First-principles data

Within PBEsol at r2SCAN's lattice, Si on Y's site next to Zr on Y's site in cubic Y2O3 (Ia-3) (charge -1, C1 symmetry, local vibrational mode: the highest of 2 found about its light atoms, mainly a stretch of O-Si) (remark: its lab check passed, but had no case like this) is found to have an ω_harm of 714 cm⁻¹.
An ordered monolayer of the alkyne C8H6 (R-C≡CH → RCC* + ½ H2, R = phenyl) on bare TiN(100) (4.48 molecules per nm², 2 per cell) was studied in optB88-vdW on rev-vdW-DF2 geometries (remark: not checked against measurements; noisy by about 0.05 eV), where its WF of the uncoated surface equals 3.19 eV.
Within HSE06 ΔSCF on r2SCAN+rVV10 geometries, a surface Hf atom (bonded to 6 O, and to Cl of the adsorbate; 1.1 Å below the adsorbate-free surface's top heavy atom; one of 2 alike) beside intact adsorbed AlCl3 on clean monoclinic HfO2(001) surface (at a coverage of 0.95/nm²) (remark: its lab check passed, but had no case like this; the surface is metastable, as it has a lower form; its calibration, in a metal, may not carry over; at best metastable, as a reacted form is lower; less sure for a transition metal in a compound) is found to have a Hf 4f7/2 core-level binding energy (CLBE, from the surface's pre-adsorption vacuum level, aligned to one measured peak) of 22.34 eV.
Within DFT-r2SCAN, an Os-for-Ge substitution in rutile germanium oxide (energetically preferred configuration in each charge state) (remark: not checked against measurements) is found to have a relaxation volume ΔV_rel of the 0 charge state of 5.4 Å³.
A Na-for-Rh substitution in RhAl (rhodium aluminide) (Pm-3m, cubic) (chemical potentials bounded by the elemental phases or spontaneous vacancy formation, competing compounds not considered) was studied in RPBE on r2SCAN geometries (remark: not checked against measurements), where its solution energy of Na under Rh-rich conditions, relative to bulk Na equals 3.52 eV and its solution energy of Na under Al-rich conditions, relative to bulk Na equals 1.93 eV.
substitutional antimony on an iridium site in a-Ir45Ta55 (averaged over the different sites) was studied in RPBE on r2SCAN geometries (remark: the same calculation in r2SCAN missed its lab check; a learned potential made the glass; only 2 sites gave a value; sites were chosen for an easy hop of the host's atom), where its ΔQ relative to Ir self-diffusion (ΔE_m − E_b, vacancy mechanism, E_b > 0 for attraction) equals -0.95 eV.
The reaction Ni* + ZrCl4(g) → [1 Zr in Ni's place, with 2 Cl adsorbed]* + NiCl2(g) at a top Ni atom (originally bonded to 5 O) on clean NiO(100) surface (1.38 nm² supercell) was studied in r2SCAN+rVV10 (remark: not checked against measurements), where its reaction energy of the conversion equals -1.47 eV.
Within B3LYP-D4/C-PCM, the second intermediate in the aqueous oxidation of the Si-Ge bond of SiH(OH)2-GeH3 (a cluster model of SiGe) by H2O2 with HCl (3 further explicit waters, etchant at 1 mol/L, its parts already together, multistep oxidation; at this point: adduct) is found to have a Si(central)–Ge(leaving) bond length of 2.401 Å.